Computed values

Task: estimate the r2SCAN+D3(BJ)+SOC result for an Au-for-Al substitution (Au(Al)) (site 5 of 5) in Al3Ti (space group I4/mmm) (8.33% Au).
Answer: density of electronic states g(E) within roughly 0.4 eV on either side of the Fermi level 0.445 states/eV per atom

Q: What does hybrid DFT (HSE06) give for the (100) surface of Ba2Sr6Ca (space group C2/m) (6.2 Å film)?
A: The work function is 2.42 eV.

Q: What does r2SCAN+rVV10 give for a neutral Ne interstitial defect (Ne(i)) in Ag2S2SnTe2Zn (space group Fmm2) (32-atom cell, from the pure elements)?
A: The formation energy E_f is 0.87 eV.

Task: estimate the HISS+SOC result for the (010) surface plane of O6SrV2 (space group C2/m) (7.3 Å film).
Answer: IP 7.96 eV

Task: estimate the r2SCAN+SOC result for a neutral P interstitial (P(i)) in AsGa7P2Sb4 (space group R3m) (42-atom cell, from the pure elements) (remark: doubtful: it includes the strain energy of another functional's geometry).
Answer: formation energy E_f 2.03 eV

Task: estimate the r2SCAN0 result for CaPb2S4Sn (space group P2/m).
Answer: calculated Eg 1.30 eV

Q: What does rVV10 give for a two-dimensional structure of Br3Pu (space group Cmcm) (2 layers)?
A: The mean NN distance is 2.978 Å, the height difference Δz between the highest and lowest atoms is 10.95 Å and the mean interlayer distance is 6.444 Å.

Task: estimate the hybrid DFT (HSE06) result for an Al-for-Zn substitution (Al(Zn)) (5-fold site) in Pt4ScSr2Zn3 (space group C222) (1 in 9).
Answer: density of electronic states g(E) within roughly 0.4 eV on either side of the Fermi level 0.344 states/eV per atom

Task: estimate the r2SCAN+D3(BJ) result for PtS6Sn2 (space group C2/m).
Answer: average electron effective mass 0.46 m_0

Q: What does DFT (r2SCAN) give for a Ga-for-Si substitution (Ga(Si)) (4-fold site) in Ce2Si7 (space group Cmmm) (1 in 28)?
A: The a-axis length is 7.063 Å, the b is 9.935 Å, the c lattice constant is 4.446 Å, the mean dopant–neighbour distance over the 4 closest atoms is 2.591 Å and the relative change in volume per atom is 0.435 %.

Task: estimate the DFT (PBEsol) result for a Ga-for-In substitution (Ga(In)) in InTi2 (space group Cmcm) (1 in 12).
Answer: density of electronic states g(E) within roughly 0.4 eV on either side of the Fermi level 1.106 states/eV per atom

Q: What does optPBE-vdW give for the (110) surface plane of CaCuLaNi (space group Amm2) (7.1 Å film)?
A: The work function is 3.20 eV.

Q: What does DFT (PBEsol) give for the (101) surface plane of Cl4Cs2I2Te (space group I4/mmm) (18.8 Å film)?
A: The γ_surf is 0.05 J/m2.

Q: What does PET-OMat-S (machine-learned potential) give for AlGe5Ru4 (space group Amm2)?
A: The max. Γ phonon freq. (computed cell) is 322.1 cm^-1.

Q: What does DFT (r2SCAN) give for a neutral missing O atom (Va(O)) (site 1 of 5) in Ca2MnO7V (space group Cm) (33-atom cell)?
A: The total spin magnetic moment of the cell is 8 μB and the largest on-site spin moment is 2.362 μB.

Q: What does DFT (r2SCAN) give for CdPbSn2Te4 (space group Pmmm)?
A: The a-axis length is 4.469 Å, the b is 6.370 Å, the c lattice constant is 8.947 Å, the volumetric mass density is 6.960 g/cm3, the mean NN distance is 3.118 Å and the mean Cd–neighbor distance (6 nearest neighbors) is 3.099 Å.